HSE06 run on SrAl₂HfO₆ (P4/mmm, No. 123), under 2 GPa pressure finished: calculated min. direct gap = 4.353 eV
LDA run on ordered Sn₀.₁Si₀.₄Ge₀.₅ (I-4, No. 82), under uniaxial strain of -1.6% in the [001] direction finished: calculated min. direct gap = 1.356 eV